Computed values

Q: What does r2SCAN on r2SCAN+rVV10 geometries give for the reaction Si-CH3 + CH3OH → Si-OCH3 + CH4 of one molecule with one Si-CH3 bond in porous organosilicate glass (SiCOH) with two methyl groups to three Si (modelled as Si27C18O45H54) (at one 1.85 Å bond picked for a low product, with the attacked Si bonded to 3 O and 1 C, and the leaving C to 3 H and 1 Si at angles of 111°, 111° and 112° to the bond) (remark: barely checked against measurements; the glass is a bond-switching model; probably about 0.2 eV too low, to judge by coupled cluster on molecules)?
A: The reaction barrier measured from the free molecule and the empty glass is 2.06 eV and the reaction barrier measured from the molecule's most stable state beside the bond is 2.30 eV.

Task: estimate the r2SCAN with a full core hole result for an O atom (neighbours Ga at 1.85 Å (which has 4 O), Ga at 1.92 Å (4 O), In at 2.11 Å (5 O); 2.26 Å from the defect) at an O vacancy (charge +2; the missing O was bonded to 1 In and 2 Ga; nearest metals Ga at 2.0 Å, Ga at 2.3 Å, In at 2.5 Å, Ga at 2.9 Å and Ga at 3.1 Å) in a-In-Ga-O (cation ratio In:Ga = 1:2) (1 eV line broadening, absolute energy scale set by the measured peak of ZnO) (remark: not checked against measurements; a learned potential made the glass).
Answer: O K-edge XAS peak cross-section (1st of 4 peaks) 0.96 Mb, oxygen K-edge photoabsorption cross section at peak 2 of 4 0.95 Mb, O K-edge absorption cross section at the 3rd of 4 peaks 1.06 Mb and O K-edge absorption cross section at the 4th of 4 peaks 0.31 Mb

Task: estimate the r2SCAN on HSE06 geometries result for Al on Hf's site next to a vacancy of O in HfO2 (Pca21) (charge 0, spin 1/2, on the O site with 4 Hf at a mean 2.18 Å, about C1 symmetry, nucleus: O with 4 Hf at 2.12 to 2.32 Å, 4.12 Å from the atom with the most spin) (remark: the electron may be partly the host's own).
Answer: Voronoi spin population of the atom 0.051 electrons

Q: What does r2SCAN ΔSCF give for Be on Al's site next to interstitial H in wurtzite AlN (P63mc) (charge 0, atom: N with 1 Be at 1.72 Å and 3 Al at 1.89 Å, 1.7 Å from the defect) (remark: such values missed their lab check)?
A: The N 1s core-level shift relative to the perfect crystal is -0.21 eV, the initial-state component of the nitrogen 1s XPS chemical shift, referenced to the defect-free host is -0.17 eV and the screening contribution to the N 1s binding-energy shift with respect to the pristine crystal is -0.04 eV.

Task: estimate the PBEsol result for the rearranged defect that started as C on the Al site in Al4Ca (I4/mmm) (starting from the Al site at Wyckoff position 4d) (remark: not checked against measurements; a host atom left its site as it relaxed; may depend on the cell's size).
Answer: formation energy relative to the most stable C site in the extreme Al-rich limit, where a native defect has zero formation energy 0.73 eV, formation energy relative to the most stable C site in the extreme Ca-rich limit, where a native defect has zero formation energy 0.45 eV and formation energy above that of the most favorable C site, for chemical potentials at the middle of their allowed range 0.45 eV

Q: What does RPBE//rev-vdW-DF2 give for the reaction SiH3CH3* → CH3* + SiH3* on Si-terminated C54-TiSi2(111) precovered with 8.8 Si per nm² (1.36 nm² cell)?
A: The reverse activation energy relative to the separately adsorbed products is 2.37 eV and the ETS − E(gas-phase reactant) is 2.00 eV.

Q: What does r2SCAN on r2SCAN+rVV10 geometries give for a surface Si atom (bonded to 3 Si, and to Si of the adsorbate; 1.9 Å below the adsorbate-free surface's top heavy atom) beside reacted Si2H6 (split into SiH3 (on Si) and ClH3Si (with Cl from the slab, with no bond to the surface)) on Si(111) slab with every first-layer Si singly terminated by Cl (areal coverage of 0.87 per square nanometer) (remark: other products may be lower)?
A: The ground-state QTAIM charge of Si is 0.00 e and the Si Bader charge (core-hole state, incl. hole charge) is -1.51 e.

Q: What does rev-vdW-DF2//r2SCAN+rVV10 give for the reaction N-H* + Hf(NMe2)4 → N-Hf(NMe2)3* + HNMe2 (first ligand exchange) on θ-TaN(0001), with a full layer of NH in the places of the next N (0.89 nm² slab cell) (remark: not checked against measurements; includes a rearrangement after desorption; its electronic state is in doubt)?
A: The energy needed to release the adsorbed product into the gas phase is -0.33 eV.

Q: What does r2SCAN+rVV10 give for Hf0.25Zr0.75O2 (polar orthorhombic Pca2₁) doped with Y on 12.5% of the cation sublattice and charge-balanced by vacancies on 3.12% of O sites (zero stress, single Zr21Hf7Y4O62 SQS cell, homogeneous polarization switching with polar and spacer layers interchanged) (remark: not checked against measurements; a more distorted form of the stress-free polar phase is lower)?
A: The energy barrier to polarisation reversal, ΔEb is 29.3 meV per formula unit, the energy offset of the reversed-polarization state from the starting state, without dopant migration is 23.3 meV per formula unit and the ½ΔP on switching, c-axis component is 40.9 μC/cm2.

Q: What does r2SCAN ΔSCF give for the Au_Ge defect in Ge (at the measured lattice, charge +1, atom: Ge with 3 Ge at 2.42 to 2.47 Å and 1 Au at 2.48 Å, 2.5 Å from the defect) (remark: such values missed their lab check; the ground state's spin is unsure; one k-point can split like atoms by about 0.3 eV; less sure, as charge may have moved towards the hole)?
A: The Ge 2p core-level shift relative to the perfect crystal is -0.14 eV and the screening contribution to the Ge 2p binding-energy shift with respect to the pristine crystal is -0.26 eV.

Task: estimate the harmonic transition-state theory on r2SCAN+rVV10//rev-vdW-DF2 result for the reaction Rh(C2H4)2(acac)* → Rh(C2H4)2* + acac* on Rh(111) precovered with 11.4 Al per nm² (1.57 nm² cell, acac: acetylacetonate) (remark: the same calculation in rev-vdW-DF2 missed its lab check on clean surfaces' barriers; the layer has a lower arrangement that the search missed; the surface itself rearranges; the search may have missed a lower arrangement of the layer; the slab's lower magnetic state isn't used; may be too fast, as any rise to the separated fragments isn't counted).
Answer: log10 of the probability of reaction per surface impingement from the gas at 300 °C 0.0

Task: estimate the ωB97M-V/C-PCM//B3LYP-D4 result for hydrolytic cleavage of the cadmium–tellurium bond of the CdTe model compound Cd(OH)(H2O)2-TeH by H3O⁺ in aqueous acid (with 3 extra water molecules treated explicitly, 1 mol L⁻¹ etchant, via hydrolysis) (remark: this method missed its lab check; the change with temperature is unreliable; the metal has fewer neighbors than in many solids, so may react far more easily than its film; the metal may hold too few waters; ωB97M-V's barriers on metals are below measured ones).
Answer: log10 of the Eyring rate constant per bond (s⁻¹) at 80 °C and 1 M etchant 6.9 and log10 of the Eyring rate constant per bond (s⁻¹) at 160 °C and 1 M etchant 8.4

Q: What does r2SCAN give for B on C's site in 3C-SiC (F-43m) (net spin 1 μB at charge 0 and 0 μB at charge -1)?
A: The configuration-coordinate difference ΔQ between the q = 0 and q = -1 equilibrium geometries is 0.71 amu^½ Å and the largest atom displacement on changing charge state, 0/-1 is 0.06 angstrom.

Q: What does optB88-vdW//rev-vdW-DF2 give for the reaction Ir(MeCp)(chd)* → Ir(cyclo[C(CH2)CHCHCHCH])(chd)* + H* on Ir(211) precovered with 7.7 NH per nm² (1.82 nm² cell, chd: 1,3-cyclohexadiene) (remark: the same calculation in rev-vdW-DF2 missed its lab check on clean surfaces' barriers; an adsorbate's ring lies on the surface, and has nearly left its metal)?
A: The ETS − EIS, with the adsorbed reactant as initial state is 1.06 eV.

Task: estimate the DD-PBE0 on HSE06 geometries result for the H_i–La_Zr complex in zircon (ZrSiO4) (charge -1, spin 1/2, about C1 symmetry, nucleus: O with 1 Si at 1.60 Å and 2 Zr at 2.15 to 2.20 Å, 2.15 Å from the atom with the most spin) (remark: this charge is never the stable one).
Answer: ¹⁷O A_iso 4.93 MHz, electron–nuclear dipolar coupling constant T for ¹⁷O (A∥ = A_iso + 2T) -2.27 MHz and Voronoi spin population of the atom 0.042 electrons

Q: What does HSE06 ΔSCF give for a Ga atom (bonded to 4 N at 1.89 to 1.92 Å; 1.9 Å from the defect's centre; 1.5 Å into the GaN from the interface at the N face (000-1) of GaN) at an N dangling bond (backed by three Ga) (charge 0; spin moment 1 μB; 1.1 Å into the GaN from the interface at the N face (000-1) of GaN) in a stack of SiO2 on the polar faces of GaN (remark: atoms' shifts narrowly missed their lab check; one small model of the interface; the mean of any spin-split line)?
A: The ΔEB(Ga 2p) with respect to the mean EB inside the GaN without the defect is -0.11 eV.

Task: estimate the r2SCAN+rVV10 result for the reaction 1/2 N2(g) → N(surface) on Ag(111) + 4.6 N/nm² (adsorbed on the bare surface) (lateral cell area of 0.86 nm²) (remark: this method missed its lab check; a rebuilt layer, which a real surface needn't reach).
Answer: cumulative average reaction energy up to this coverage, starting from zero 2.60 eV and ΔEr averaged over the coverage interval starting at 3.5 nm⁻² and ending at this coverage 2.39 eV

Task: estimate the r2SCAN result for an O atom (neighbours Ga at 1.87 Å (which has 5 O), Zn at 1.95 Å (4 O), In at 2.03 Å (5 O); 2.87 Å from the defect) at interstitial H (charge -1; as H on metal; nearest metals Zn at 1.5 Å, Zn at 1.8 Å, Zn at 1.9 Å, Zn at 2.9 Å and Zn at 3.4 Å) in amorphous In-Ga-Zn oxide (In:Ga:Zn = 2:1:3) (remark: such values missed their lab check; a learned potential made the glass; usually not the lowest form at this charge; includes a lasting rearrangement of the glass).
Answer: ¹⁷O quadrupole coupling C_Q (eQV_zz/h) 4.24 MHz and electric field gradient asymmetry parameter 0.30

Q: What does PBEsol on rescaled r2SCAN geometries give for Mo on one Ru site paired with F displaced from the center of a second, vacant Ru site in hexagonal ruthenium metal (Ru) (P6_3/mmc, #194) (96-site supercell) (remark: the same calculation in r2SCAN missed its lab check on indium's pairs in Cu and Ag; may include binding to the vacancy beside F; the interaction reaches far, so further shells and periodic images may matter)?
A: The binding energy of the lowest-energy configuration found (positive = attractive) is 0.447 eV.

Q: What does PBEsol on HSE06 geometries give for As on N's site next to Fe on Ga's site in wurtzite GaN (P63mc) (charge +1, spin 2, about C3v symmetry, nucleus: Ga with 3 N at 1.92 to 1.93 Å and 1 As at 2.32 Å, 3.83 Å from the atom with the most spin, mean of 3 alike) (remark: may be spin-contaminated; the isotropic part lacks core polarization)?
A: The isotropic hyperfine parameter a(⁶⁹Ga) is 5.90 MHz and the axial hyperfine coupling constant b of ⁶⁹Ga (with A∥ = a + 2b) is 2.03 MHz.

Task: estimate the r2SCAN ΔSCF on r2SCAN+rVV10 geometries result for a surface Ga atom (bonded to 3 As, and to C of the adsorbate; 0.1 Å below the adsorbate-free surface's top heavy atom) beside reacted GaEt3 (split into C4H10Ga (on As) and C2H5 (on Ga)) on clean GaAs(110) (areal coverage of 0.74 per square nanometer) (remark: its lab check passed, but had no case like this; its calibration, in a metal, may not carry over; other products may be lower).
Answer: BE(Ga 2p3/2) relative to E_vac of the surface prior to adsorption (single-line experimental calibration) 1121.41 eV

Task: estimate the TASK on r2SCAN geometries result for Mo-doped ZnO (P63mc, 6.25% of Zn sites substituted, 2.6×10²¹ cm⁻³) (periodic charge-neutral dopants, lattice of the undoped crystal from r2SCAN, site point group m, no spin-orbit coupling) (remark: not checked against measurements).
Answer: calculated band gap of the pristine host 2.068 eV

Q: What does HISS give for the Mg_Ge defect in α-quartz GeO2 (total magnetization 4 μB (charge +2) and 3 μB (charge +1), defect in a metastable atomic configuration at charges +2 and +1) (remark: the same atoms are lower as another defect; such barriers missed their lab check, and real ones can be far lower)?
A: The classical activation energy for hole capture at charge +1, from the CC diagram is 0.00 eV and the nonradiative hole capture barrier in the Marcus approximation, charge state +1 before capture is 0.00 eV.

Q: What does ωB97X-D3(BJ) give for the gas-phase ligand exchange Cu(hfac)(cod) + BH3 → CuH(cod) + BH2OC(CF3)(CHC(CF3)(O)) (cod: 1,5-cyclooctadiene, hfac: hexafluoroacetylacetonate)?
A: The entropy change at 298 K and 1 bar from the separated reactants to the singlet activated complex of step 2 of 2 is -141.4 J/(mol K) and the ΔZPE‡ relative to separated reactants (singlet path, step 2 of 2) is 4.3 kJ mol⁻¹.